Calculated properties

Calculations on a free-standing (101) film of 6 cation layers cut from anatase (I41/amd) TiO2 (2×1 cell, bare, doped with 1 Zr for Ti per 39 Å² cell, dopants in the second cation layer) with PBEsol on r2SCAN+rVV10 geometries (remark: not checked against measurements) yield a solution energy (taking up monoclinic ZrO2 and giving off rutile TiO2) of 0.538 eV per Zr and a change in E_vac(dopant side) − E_vac(far side) due to doping of 0.08 eV.